Simulation summary

| crystal | symmetry | functional | width of the hyperbolic region [eV] | average interband dielectric loss factor ε″ over the 800–2500 nm band |
|---|---|---|---|---|
| SnGa₂Ni₉ | P4/mmm | DFT (r2SCAN) | 0.00 | 62 |
| In₆CuSr | P4/mmm | DFT (r2SCAN) | 0.00 | 43 |
| Ga₄Zn₃MgCa₂ | P-4m2 | DFT (r2SCAN) | 0.00 | 19 |
| La8CuAl2 | C2/m | DFT (r2SCAN) | 0.00 | 53 |